Zn2SSe [F-43m] was studied in PBEsol+D3(BJ), where its energy relative to the R3m order equals -0.101 meV/atom.
In2PAs [P-4m2] was studied in PBE+rVV10L (remark: doubtful: it includes the strain energy of another functional's geometry), where its energy relative to the R3m order equals -1.351 meV/atom.
Within PET-MAD-S 1.6 (machine-learned potential), orthorhombic Ga2PSb [Ima2] is found to have an energy relative to the R3m order of -5.028 meV/atom.
CuAu-ordered Ga2AsSb [P-4m2] (Pm order with 67% unlike pairs) was studied in PBE, where its energy relative to the R3m order equals -3.263 meV/atom.